## Al2GaSe3Br2 in P-3m1, No. 164, element: Se
r²SCAN, with a core hole results
mean Se 3d5/2 binding energy with a core hole: 54.97 eV
range of the Se 3d5/2 binding energies over the sites: 2.15 eV